Calculated properties

1. Ba2Rh3 [Cmce]: r2SCAN meta-GGA shortest Rh–Rh distance 2.59 angstrom, closest Ba–Rh contact distance 3.19 angstrom
2. Au5Al3 [Cm]: r2SCAN meta-GGA closest Au–Al contact distance 2.50 angstrom
3. CsYCo2Br8 [C2/m]: r²SCAN+U+rVV10 closest Co–Br contact distance 2.35 angstrom, closest Y–Br contact distance 2.77 angstrom, closest Cs–Br contact distance 3.62 angstrom
4. SrCoPdAl5 [Imm2]: r2SCAN meta-GGA closest Co–Al contact distance 2.24 angstrom, closest Pd–Al contact distance 2.39 angstrom, closest Sr–Pd contact distance 3.33 angstrom
5. EuRuTeO6 [P-31c]: r2SCAN meta-GGA closest Te–O contact distance 1.95 angstrom, closest Ru–O contact distance 2.01 angstrom, closest Eu–O contact distance 2.43 angstrom
6. NaTlGaBr3 [P21/m]: r²SCAN+rVV10 closest Ga–Br contact distance 2.57 angstrom, closest Na–Br contact distance 2.86 angstrom, closest Tl–Br contact distance 3.17 angstrom
7. CsSbF6 [R-3]: r2SCAN meta-GGA closest Sb–F contact distance 1.90 angstrom, closest Cs–F contact distance 3.11 angstrom
8. KAg2MnCl8 [P-1]: r²SCAN+U+rVV10 closest Mn–Cl contact distance 2.29 angstrom, closest Ag–Cl contact distance 2.44 angstrom, closest K–Cl contact distance 3.16 angstrom